First-principles data

DFT-r2SCAN gives a (001)-oriented Sc₄ZrN₅ surface [Cmmm] a γ_surf of 1.44 J m-2.
r2SCAN+rVV10 gives the (106) face of silver iodide (AgI) [P4/nmm] (remark: perhaps lowered by a distortion) a γ_surf of 0.25 J m-2.
r2SCAN+rVV10 predicts that a (102)-oriented chalcopyrite silver aluminum telluride surface has a γ_surf of 0.48 J m-2.
DFT-r2SCAN predicts that a (112)-oriented ZrIr surface [Pmma] has a γ_surf of 1.77 J m-2.
DFT-r2SCAN gives a (010)-oriented Ho₅Pt₄ surface [Pnma] a γ_surf of 1.07 J m-2.
DFT-r2SCAN predicts that a (111)-oriented Mg₁₃InTe₇Se₇ surface [P1] (remark: may be polar) has a γ_surf of 0.53 J m-2.
DFT-r2SCAN gives a (010)-oriented Y₁₇MnGa₅HfO₃₆ surface [Cm] a γ_surf of 1.90 J m-2.
DFT-r2SCAN predicts that a (110)-oriented Rb₂CdSn₂S₄ surface [Iba2] has a γ_surf of 0.14 J m-2.
r2SCAN+rVV10 gives a (110)-oriented Mg₄Te₃Se surface [I4̄2m] a γ_surf of 0.50 J m-2.
DFT-r2SCAN predicts that the (211) surface of TaNbWOs [F-43m] has a γ_surf of 3.34 J m-2.
DFT-r2SCAN gives a (122)-oriented MnRhPdIn surface [P2₁/m] a γ_surf of 1.57 J m-2.
r2SCAN+rVV10 gives the (023) surface of BiMnSbSeS3 [Cmc21] (remark: may be polar) a γ_surf of 0.47 J m-2.
r2SCAN+rVV10 predicts that a (010)-oriented Ag₁₃Cu₄Te₃I₁₅ surface [Pmm2] has a γ_surf of 0.22 J m-2.
DFT-r2SCAN gives a (110)-oriented tetragonal Ni₁₂P₅ surface (spin-restricted) a γ_surf of 1.60 J m-2.
r2SCAN+rVV10 predicts that the (0001) face of strontium bromide iodide (SrIBr) [P3̄m1] (alternative termination) has a γ_surf of 0.08 J m-2.
DFT-r2SCAN gives the (001) surface of BaZrN2 [P4/nmm] a γ_surf of 0.60 J m-2.